Simulation summary

crystal & symmetry & system & method & magnetic moment of the hafnium atom in the minimum-energy configuration [μB] & defect-induced volume change upon relaxation, lowest-energy state [Å^3] & closest Hf-Zr contact in the lowest-energy structure [Å] \\
\hline
Zr & P63/mmc, hexagonal & Hf diffusing by the vacancy mechanism, substitutional on the Zr site, paired with V_Zr & DFT (r2SCAN) & 0 & -11.1 & 3.15 \\